{"compound": "SiBr4 + In(CH3)3 → SiBr3CH3 + In(CH3)2Br ligand-exchange transition state in the gas phase", "system": "on the singlet surface", "method": "ωB97X-D3(BJ)", "length of the forming In–Br bond [Å]": 2.74, "MBO of the forming In–Br bond": 0.31}